InAg2Ti (space group Fm-3m)
functional: HSE
remark: doubtful: it includes the strain energy of another functional's geometry
E_f: 0.02 eV/atom